Calculated properties

Task: estimate the PBEsol result for ThCu6Ga6 [Immm, no. 71].
Answer: E_f -0.29 eV atom⁻¹